Computed values

A Ga atom (bonded to 4 O; 3.25 Å from the defect) at an O vacancy holding one H (charge -1; as H on metal; the missing O was bonded to 2 In and 1 Ga; nearest metals Ga at 1.7 Å, In at 1.9 Å, Ga at 3.3 Å, Zn at 3.6 Å and In at 3.7 Å) in low-density amorphous InGaZnO4 (4.75 g/cm³) was studied in r²SCAN (remark: such values missed their lab check; a learned potential made the glass; it may ionize in a larger cell; metals trap two of the electrons, and in HSE06 such forms are almost never as stable as charge +1; the sign means little, as η is near 1), where its gallium-71 quadrupolar coupling C_Q equals 12.4 MHz and its EFG tensor asymmetry equals 0.90.
A Ga atom (neighbours O at 1.86, 1.92 and 1.94 Å; H at 1.54 Å; nearest metal Ga at 3.16 Å; 1.54 Å from the defect) at an O vacancy holding one H (charge +1; as H on metal; the missing O was bonded to 3 Ga; nearest metals Ga at 1.7 Å, Ga at 2.5 Å, Ga at 2.6 Å, Ga at 3.6 Å and Ga at 3.6 Å) in amorphous Ga2O3 was studied in r²SCAN (remark: such values missed their lab check; a learned potential made the glass; includes a lasting rearrangement of the glass), where its gallium-71 quadrupolar coupling C_Q equals -30.6 MHz and its EFG tensor asymmetry equals 0.52.
Within r²SCAN, a Ga atom (bonded to 4 O at 1.81 to 1.90 Å) in amorphous In-Ga-O with In:Ga = 1:5 (defect-free, quenched sample 2) (remark: such values missed their lab check; a learned potential made the glass) is found to have a gallium-71 quadrupolar coupling C_Q of 10.9 MHz and an EFG tensor asymmetry of 0.63.